Simulation summary

CaLaY (I4mm) by r2SCAN -> ρλ product along the least favorable axis 32.7 ×10⁻¹⁶ Ω m²